Computed values

- Au3Cu2 [#139], (110) surface plane, 4.0 Å thick layer: HSE06 (remark: doubtful) density of electronic states g(E) within roughly 0.2 eV on either side of the Fermi level 0.240 states/eV per atom
- RhCo2Ni2Al5 [P4/mmm], (110) surface, 4.0 Å film: PBEsol+SOC density of electronic states g(E) within roughly 0.2 eV on either side of the Fermi level 0.957 states/eV per atom, maximum atom-resolved spin moment 0.778 μB, largest magnitude of the atomic orbital moment μL 0.047 μB
- ordered ZrZnGa0.5Al0.5, (11-20) surface slab, thickness of about 8 Å, with substitution of the outermost Al by In: MS0 density of electronic states g(E) within roughly 0.2 eV on either side of the Fermi level 0.577 states/eV per atom
- PdZrAs2 [#129], (100) surface plane, 9.7 Å thick layer: PBEsol density of electronic states g(E) within roughly 0.2 eV on either side of the Fermi level 0.642 states/eV per atom
- Ti3Ga, (111) surface slab, thickness of about 9 Å, with substitution of the outermost Ga by Zn: r2SCAN density of electronic states g(E) within roughly 0.2 eV on either side of the Fermi level 0.936 states/eV per atom, spin polarization P close to the Fermi level 13.07 %, maximum atom-resolved spin moment 0.553 μB
- Mg2Tl [#189], (10-10) surface plane, 7.0 Å thick layer: r2SCAN (remark: doubtful) density of electronic states g(E) within roughly 0.2 eV on either side of the Fermi level 0.246 states/eV per atom
- Sr2RuGa3 [P63/mmc], (10-10) surface, 14.9 Å film: r2SCAN density of electronic states g(E) within roughly 0.2 eV on either side of the Fermi level 0.558 states/eV per atom
- Pt3Sb2 [Ibam], (110) surface, 22.3 Å film: LDA density of electronic states g(E) within roughly 0.2 eV on either side of the Fermi level 0.362 states/eV per atom
- Y4RuCu2Zn [#166], (11-20) surface plane, 9.7 Å thick layer: HSE06 density of electronic states g(E) within roughly 0.2 eV on either side of the Fermi level 0.630 states/eV per atom
- ScAuCuGa [#216], (110) surface plane, 4.5 Å thick layer: PBEsol density of electronic states g(E) within roughly 0.2 eV on either side of the Fermi level 0.498 states/eV per atom
- PtPd2Ge4 [#166], (10-11) surface plane, 13.5 Å thick layer: PBEsol density of electronic states g(E) within roughly 0.2 eV on either side of the Fermi level 0.386 states/eV per atom
- palladium monotelluride (PdTe) [#160], (11-20) surface plane, 5.5 Å thick layer: r2SCAN density of electronic states g(E) within roughly 0.2 eV on either side of the Fermi level 0.486 states/eV per atom